First-principles data

Task: estimate the DFT-LDA result for wurtzite AlN with Nd on 16.7% of the cation sites (stress-free, one quasi-random Al40Nd8N48 cell) (remark: the same calculation in r2SCAN+rVV10 missed its lab check).
Answer: kt^2 6.5 %

Task: estimate the DFT (r2SCAN) result for wurtzite GaN with Li on 8.33% of the cation sites and Si on 16.7% of the cation sites (stress-free, one quasi-random Ga36Si8Li4N48 cell) (remark: not checked against measurements).
Answer: kt^2 1.5 %